Computed values

LDA predicts that wurtzite AlN with Sc on 8.33% of the cation sites ((0001) film at +1% biaxial strain, one quasi-random Al44Sc4N48 cell) (remark: not checked against measurements) has a longitudinal sound velocity v33^D of 10.02 km s⁻¹.